Computed values

monoclinic HfO2, complex formed by a substitutional Zr impurity at the Hf site and a substitutional Nb impurity at the Hf site (Zr_Hf–Nb_Hf), charge 0, spin 1/2, about C1 symmetry, nucleus: Hf with 7 O at 2.05 to 2.24 Å, 3.39 Å from the atom with the most spin; HSE06; net spin on the atom (in its Voronoi cell) 0.005 electrons; net d spin on the atom (in its PAW sphere) 0.005 electrons
3C-SiC, complex formed by a Si vacancy and a C-on-Si antisite defect (V_Si–C_Si), 3C polytype, charge -1, spin 3/2, about Cs symmetry, nucleus: C with 1 C at 1.57 Å and 2 Si at 1.89 Å, with the most spin; r2SCAN on HSE06 geometries; net spin on the atom (in its Voronoi cell) 0.717 electrons